[RPBE//rev-vdW-DF2] the reaction HCOOH* → HCOO* + H* on Rh(211) precovered with 5.6 Cl per nm², 1.07 nm² cell: E_TS − E(separately adsorbed products) = 0.56 eV, change in transition-state energy from the clean surface, with both energies relative to the gas = 0.84 eV
[HSE06 hybrid DFT] an O vacancy with added N near the interface of amorphous SiO2 on amorphous InGaZnO4 (model 2), 1.3 Å into the amorphous InGaZnO4 from interface 2 (remark: one site in one model; this method missed its lab check): Fermi-contact term A_iso for N-14, atom of highest spin density, q = +4 = 50.8 MHz
[rev-vdW-DF2] CH₃ on Si-terminated tetragonal WSi₂(112) with 16.9 preadsorbed F atoms per nm², 1.24 nm² cell (remark: the surface itself rearranges; the layer has a lower arrangement that the search missed; may include a further rebuilding of the surface): shortest C–Si bond length between adsorbate and surface = 1.85 Å, C–H bond length in the adsorbate = 1.10 Å
[RPBE] Si diffusion in bulk bcc W (remark: the same calculation in r2SCAN missed its lab check): diffusion activation energy Q, including any defect formation = 4.69 eV